DFT results

reaction Ru(C2H5)Cp(CO)2* → Ru(C2H4)Cp(CO)2* + H* on Ru(0001) precovered with 1.3 (Cp) per nm², slab cell with a surface area of 1.59 nm² by harmonic transition-state theory on RPBE//rev-vdW-DF2 (remark: may be too fast, as any rise to the separated fragments isn't counted) => lg(k_fwd/s⁻¹) at 200 °C 2.6, lg(k_fwd/s⁻¹) at 300 °C 4.3, lg(k_fwd/s⁻¹) at 400 °C 5.6, decadic logarithm of the reactive sticking coefficient at 300 °C in the absence of blocking by the layer -13.0
the reaction CH2CN* → CHCN* + H* on Mo(110) by harmonic transition-state theory on optB88-vdW//rev-vdW-DF2 (remark: the same calculation in rev-vdW-DF2 missed its lab check on barriers) => lg(k_fwd/s⁻¹) at 200 °C 6.0, lg(k_fwd/s⁻¹) at 300 °C 7.2, lg(k_fwd/s⁻¹) at 400 °C 8.1, log10 of the reverse rate coefficient in s⁻¹ per surface site at 300 °C, for unit coverages of the reacting species 4.5
the reaction cyclo[CCCH2CHCHCCHCH]* → cyclo[CCCHCHCCHCHCH]* + H* on Rh(111) by harmonic transition-state theory on r2SCAN+rVV10//rev-vdW-DF2 (remark: the same calculation in rev-vdW-DF2 missed its lab check on barriers; the slab's lower magnetic state isn't used) => lg(k_fwd/s⁻¹) at 200 °C 7.4, lg(k_fwd/s⁻¹) at 300 °C 8.4, lg(k_fwd/s⁻¹) at 400 °C 9.2, log10 of the reverse rate coefficient in s⁻¹ per surface site at 300 °C, for unit coverages of the reacting species 3.6